First-principles data

| Compound | Symmetry | System | Functional | Remark | Electron effective mass [m₀] |
|---|---|---|---|---|---|
| PbSc2Te4 | I-4m2 | pressure: 3 GPa | DFT-PBEsol | doubtful: the gap is so narrow that the bands may be inverted | 0.37 |